Within LDA + Landauer transport, the Mn-doped Σ9 (114)[11̄0] symmetric tilt grain boundary in fcc Ir (substitutional at Ir site, 3.19 solute atoms/nm²) (remark: the same calculation in r2SCAN missed its lab check on pure metals' clean boundaries; a lower structure may exist; what a magnetic solute adds depends strongly on the functional; may not be converged) is found to have an increase in resistance-area product over the clean boundary of 0.080 fΩ m², a resistance–area product (RA) of 0.619 fΩ m², a mean probability of electron backscattering at the interface of 56.2 % and a Landauer conductance per unit area of 0.9074 ×10¹⁵ S/m².